Simulation summary

Sr4TeSe3 [Pmmm]; MACE-MPA-0 (machine-learned potential); isotropic shear modulus μ (Hill approximation): 25.40 GPa; modulus of elasticity (Hill average): 62.30 GPa; isotropic Poisson ratio (VRH): 0.227; longitudinal sound speed in the polycrystalline material: 3.991 km/s; v<sub>t</sub> (polycrystal): 2.373 km/s; θ<sub>D</sub>^el: 244.1 K
rhombohedral Si<sub>5</sub>C<sub>2</sub>Ge<sub>2</sub>Sn [#160]; PET-MAD-S 1.6 (machine-learned potential); isotropic shear modulus μ (Hill approximation): 37.91 GPa; modulus of elasticity (Hill average): 99.68 GPa; C11: 127.0 GPa; C12: 40.72 GPa; C13: 82.37 GPa; C33: 194.6 GPa